Simulation summary

TiMoN (Imma), (110) surface, 7.4 Å film by GGA-PBEsol -> surface energy σ 2.92 J/m^2
zinc-blende TiC (F-43m), (110) surface, 11.6 Å film by GGA-PBE -> surface energy σ 1.99 J/m^2; vs expt.: TiC (Fm-3m): mean surface energy = 1.19 J/m² (face)